Simulation summary

Compound & Space group & System & Theory & Result \\
\hline
Ga2Al2In2Te5Se & #8 & uniaxially strained by +4.5% along [010] & r2SCAN+D3(BJ) & average volume per atom 32.2 Å³/atom \\
C12H4Br4O2 & P21/c & at 6 GPa & HSE06+D3(BJ) & calculated direct gap Eg,dir 1.439 eV \\